[hybrid DFT (HSE06)] Ag2CdSnS4 [Pmn21]: volumetric mass density = 4.805 g/cm3, average nearest-neighbour interatomic distance = 2.460 Å, unit-cell edge length a = 8.086 Å, unit-cell parameter b = 7.252 Å, lattice constant c = 6.778 Å, mean Sn–neighbor distance (4 nearest neighbors) = 2.406 Å [experiment: Ag2CdSnS4 (orthorhombic): density = 4.9521 g/cm³ (X-ray density)]
[hybrid DFT (HSE06)] K7LiO4 [P-43m, no. 215]: volumetric mass density = 2.348 g/cm3, average nearest-neighbour interatomic distance = 2.666 Å, unit-cell edge length a = 6.247 Å, mean Li–neighbor distance (4 nearest neighbors) = 2.585 Å, mean K–neighbor distance (4 nearest neighbors) = 2.724 Å